Task: estimate the r2SCAN result for MoGa12Al6 in R-3.
Answer: EFG Vzz (Mo) 6.03 ×10²¹ V/m², η of the EFG at Mo 0.00, magnitude of CQ(Mo) 3.21 MHz, highest ν_NQR(Mo) 0.962 MHz, EFG Vzz (Al) -1.97 ×10²¹ V/m² and η of the EFG at Al 0.09

Q: What does r2SCAN give for ScNi2RuB in P4/mmm?
A: The average imaginary part of the interband relative permittivity (800–2500 nm) is 36.

Task: estimate the r2SCAN result for tetragonal IrNi3Ca2Ge4 in No. 115 (remark: metallic, and in good metals electrons carry most of the heat).
Answer: K/μ 2.04, longitudinal sound velocity vL 5.09 km/s, shear wave velocity 2.77 km/s, average sound velocity 3.09 km/s, ΘD 362 K and theoretical minimum κL 0.92 W/m·K

Task: estimate the r²SCAN+rVV10 result for orthorhombic TaCoTe5 in No. 63.
Answer: 3d orbital population per Co atom (occupied states) 8.0, occupied Co 3d band center relative to the Fermi level -1.46 eV, 5d orbital population per Ta atom (occupied states) 4.1, occupied Ta 5d band center relative to the Fermi level -2.67 eV, 5s orbital population per Te atom (occupied states) 1.9 and occupied Te 5s band center relative to the Fermi level -11.31 eV

Task: estimate the r2SCAN result for tetragonal CdPd2Dy2 in No. 127.
Answer: unscreened Drude plasma energy 4.03 eV, smallest principal Drude plasma energy ħω_p 3.50 eV, ħω of the lowest plasmon 11.31 eV, negative of the ratio of the real to the imaginary part of the permittivity at 633 nm 0.41, αs (opaque sample) 38 % and fraction of daylight transmitted by a 10-nm-thick film 36 %

Task: estimate the r2SCAN result for monoclinic SnNiSr in No. 12.
Answer: 3d orbital population per Ni atom (occupied states) 9.0, occupied Ni 3d band center relative to the Fermi level -1.74 eV, 5s orbital population per Sn atom (occupied states) 1.6, occupied Sn 5s band center relative to the Fermi level -7.56 eV, 5p orbital population per Sn atom (occupied states) 3.5 and occupied Sn 5p band center relative to the Fermi level -2.43 eV

Task: estimate the r2SCAN result for YPt2GeSi in P4/nmm.
Answer: 4d orbital population per Y atom (occupied states) 2.1, occupied Y 4d band center relative to the Fermi level -2.83 eV, 5d orbital population per Pt atom (occupied states) 9.0, occupied Pt 5d band center relative to the Fermi level -4.38 eV, 4s orbital population per Ge atom (occupied states) 1.4 and occupied Ge 4s band center relative to the Fermi level -9.71 eV

Q: What does r²SCAN+U give for orthorhombic Np2ClF6 in No. 71?
A: The interband part of Im ε(ω) at a photon energy of 3 eV is 0.16 and the interband part of Im ε(ω) at a photon energy of 5 eV is 0.76.

Q: What does HSE06 give for monoclinic Tc2O2F3 in No. 15?
A: The calculated bandgap energy is 1.2 eV.

Q: What does r²SCAN+rVV10 give for VHBrCl6 in P1?
A: The volume is 25 A^3/atom.

Task: estimate the r2SCAN result for monoclinic Zn11NiMg in No. 12.
Answer: C44 49.5 GPa, C55 29.3 GPa, C66 5.6 GPa, C15 -6.3 GPa, C25 -3.1 GPa and C35 9.3 GPa

Task: estimate the r2SCAN result for Ba2SrTaO6 in P21/c.
Answer: calculated bandgap energy 0.0 eV

Task: estimate the r²SCAN+rVV10 result for Cd3ZnCl8 in R-3m.
Answer: calculated bandgap energy 4.2 eV

Q: What does r2SCAN give for hexagonal Sn3La5Sr in No. 193?
A: The ΔHf is -0.7 eV per atom.

Q: What does r²SCAN+rVV10 give for monoclinic ZnBaP in No. 12?
A: The interband part of Im ε(ω) at a photon energy of 0.5 eV is 1.6, the interband part of Im ε(ω) at a photon energy of 0.75 eV is 2.7, the interband part of Im ε(ω) at a photon energy of 1 eV is 3.8, the interband part of Im ε(ω) at a photon energy of 1.25 eV is 7.0, the interband part of Im ε(ω) at a photon energy of 1.5 eV is 6.1 and the interband part of Im ε(ω) at a photon energy of 2 eV is 6.4.

Task: estimate the HSE06 result for orthorhombic Ca2BN2H in No. 62.
Answer: calculated direct band gap 4.46 eV and calculated band-gap energy (incl. SOC) 4.23 eV

Task: estimate the r²SCAN+rVV10 result for LiSn2Br6 in Pnnm.
Answer: fraction of daylight transmitted by a 10-nm-thick film 86 %, width of the photon-energy range with hyperbolic dispersion 0.30 eV and average imaginary part of the interband relative permittivity (800–2500 nm) 1.3

Task: estimate the r²SCAN+rVV10 result for trigonal RhCdTlCl6 in No. 149.
Answer: ΔHf -1.1 eV per atom

Task: estimate the r²SCAN+rVV10 result for monoclinic Sn2ScAgTe4 in No. 10.
Answer: B0 53 GPa

Task: estimate the r2SCAN result for tetragonal Al2IrNiCo2Mn2 in No. 115.
Answer: interband part of Im ε(ω) at a photon energy of 3 eV 18 and interband part of Im ε(ω) at a photon energy of 5 eV 7.9

Q: What does r²SCAN+rVV10 give for monoclinic YBa2S3 in No. 12?
A: The B0 is 61 GPa.

Q: What does HSE06 give for PtSn(NH3)4Cl6 in Cmce?
A: The calculated bandgap energy is 3.3 eV.

Q: What does r2SCAN give for rhombohedral CsKCl2O8 in No. 166?
A: The ΔE(VB1–VB2) is 0.00 eV.

Task: estimate the r2SCAN result for orthorhombic ZnY3N in No. 63.
Answer: shortest Y–N distance 2.43 Å and shortest Y–Zn distance 2.96 Å

Q: What does r²SCAN+rVV10 give for CsLa2AgS4 in Cmcm?
A: The electron density-of-states effective mass is 1.1 m₀, the Nc at 300 K is 3.1e+19 per cm³, the energy of the next conduction band above the lowest one is 0.00 eV, the mh* is 2.0 m₀, the density of states effective mass of holes is 3.3 m₀ and the effective density of states for holes at T = 300 K is 1.5e+20 per cm³.

Q: What does r2SCAN give for Pd4AgAl in P4/mmm?
A: The abs. cross section per particle volume (small sphere in water, 400–700 nm) is 21 μm²/μm³ and the abs. cross section per particle volume (small sphere in water, 700–1350 nm) is 5.7 μm²/μm³.

Task: estimate the r²SCAN+rVV10 result for monoclinic Y4SbAs2Te in No. 10.
Answer: mean Bader effective charge QB of Y 1.76 e, mean Bader effective charge QB of Sb -1.76 e, mean Bader effective charge QB of As -1.93 e and mean Bader effective charge QB of Te -1.43 e

Q: What does r2SCAN give for Ac(HF)(BF4)2F in P21/m?
A: The ΔE(VB1–VB2) is 0.06 eV.

Task: estimate the r2SCAN result for tetragonal HfMg5Sc4 in No. 123.
Answer: Sc-3d N(EF) per eV per Sc atom 1.43 and Hf-5d N(EF) per eV per Hf atom 1.32

Task: estimate the r2SCAN result for tetragonal SnAu3Sr2Ge4 in No. 115.
Answer: EFG Vzz (Sr) 2.39 ×10²¹ V/m², η of the EFG at Sr 0.48, magnitude of CQ(Sr) 17.6 MHz, highest ν_NQR(Sr) 2.88 MHz, EFG Vzz (Sn) -18.4 ×10²¹ V/m² and η of the EFG at Sn 0.00

Task: estimate the r2SCAN result for LiCaPuO5 in C2/c.
Answer: energy above the convex hull 23 meV per atom, cohesive energy per atom 5.29 eV per atom, crystal density 5.59 g/cm3 and formation energy E_f calculated with spin–orbit coupling (SOC) -2.726 eV per atom

Task: estimate the r2SCAN result for orthorhombic Rh2NbMg2 in No. 65.
Answer: DOS(EF) 0.59 per eV per atom